Computed values

Formula & Space group & Theory & Remark & Maximum zone-center phonon frequency (no LO-TO splitting) [cm^-1] \\
\hline
ordered Zn₀.₂₅Cd₀.₇₅Te & #160 & r2SCAN & without LO-TO splitting & 181 \\
Rh₂BaGeAs & #107 & PBEsol & without LO-TO splitting & 265 \\